Simulation summary

| formula | system | theory | remark | E_seg at the most favorable segregation site, relative to a substitutional site in bulk Mo (negative if bound) [eV] |
|---|---|---|---|---|
| Ti at the Σ9 (114)[1-10] symmetric tilt grain boundary in bcc Mo | one solute atom per 0.84 nm² | PBEsol | the same calculation in r2SCAN missed its lab check | -0.20 |